With transition-state theory on optB88-vdW//r2SCAN+rVV10, we obtain for the reaction Hf(NMe2)4 → C8H23HfN4* + H* (by C-H scission; Hf(NMe2)4 = tetrakis(dimethylamido)hafnium) at a full inhibitor layer of 2,2,6,6-tetramethyl-3,5-heptanedione (enol) (bound by Hthd → C11H19O2* + ½ H2; 1.3 per nm²) on clean (110) facet of W (1.48 nm² cell, gas at 10 Pa) (remark: not checked against measurements; other bonds change too; with estimated vibrations) a log10 of the reverse rate constant in s⁻¹ at 250 °C of 5.5.